- Cu2TeSe2(1 0 0) (space group C2, #5): r²SCAN+rVV10 (remark: perhaps lowered by a distortion) surface energy 0.45 J/m2
- KAlSi3CS6 (space group R3m), (10-14) surface: r²SCAN+rVV10 (remark: may be polar) surface energy 0.72 J/m2
- Zr16O7N17(1 1 1) (space group P1, #1): r2SCAN surface energy 1.34 J/m2
- HZO(2 1 0) (space group P212121, #19): r2SCAN surface energy 1.51 J/m2
- potassium uranium tungsten oxide K2UW2O10 (space group Pnma, #62), (1 0 1) face: r2SCAN (remark: perhaps lowered by a distortion) surface energy 0.40 J/m2
- lithium copper zirconium oxide LiCu3Zr2O6 (space group P63/mcm, #193), (0001) face: r2SCAN surface energy 1.06 J/m2
- LiNiSn intermetallic (space group P21/m, #11), (1 0 -1) face, non-spin-polarized: r2SCAN surface energy 0.88 J/m2
- indium(I) tetrafluoroborate(2 1 1) (space group Pnma, #62): r²SCAN+rVV10 (remark: perhaps lowered by a distortion) surface energy 0.17 J/m2
- barium bismuth indium sulfide Ba2BiInS5 (space group Pnma, #62), (2 1 0) face: r²SCAN+rVV10 surface energy 0.45 J/m2
- lithium protactinium oxide LiPaO3 (space group R-3m, #166), (01-15) face: r²SCAN+rVV10 surface energy 0.98 J/m2
- magnesium boron nitride(11-20) (space group P63/mmc, #194): r2SCAN surface energy 1.20 J/m2
- La5NSe4(-1 2 1) (space group P-1, #2): r2SCAN surface energy 0.57 J/m2
- Mg15BeSnSi15As24P8 (space group P1), (110) surface: r2SCAN surface energy 0.79 J/m2
- tantalum triselenide(1 0 1) (space group P21/m, #11): r²SCAN+rVV10 surface energy 0.33 J/m2
- barium iridium oxide BaIr2O6 (space group P-31m, #162), (0001) face: r2SCAN surface energy 0.73 J/m2
- scandium nickel silicide ScNi4Si (space group Cmmm, #65), (1 0 0) face, non-spin-polarized: r2SCAN surface energy 2.14 J/m2
- Mg3In4Ga (space group I4/mmm), (110) surface: r2SCAN surface energy 0.53 J/m2
- YScS3 (space group Pnma), (121) surface: r2SCAN surface energy 0.73 J/m2
- cesium neodymium selenide CsNdSe2 (space group P63/mmc, #194), (10-10) face: r²SCAN+rVV10 surface energy 0.53 J/m2
- TaNiRh intermetallic (space group I4mm, #107), (1 1 0) face, non-spin-polarized: r2SCAN surface energy 2.24 J/m2
- Co2SiP (space group P21/c), (210) surface, no spin: r2SCAN surface energy 1.97 J/m2
- B2 HfNi (space group Pm-3m), (211) surface, no spin: r2SCAN surface energy 1.85 J/m2
- silver niobium sulfide Ag2Nb3S6 (space group Cmc21, #36), (0 0 1) face, different surface termination: r2SCAN surface energy 0.65 J/m2
- tantalum beryllium silicide Ta3Be2Si (space group Cmcm, #63), (1 1 3) face: r2SCAN surface energy 2.92 J/m2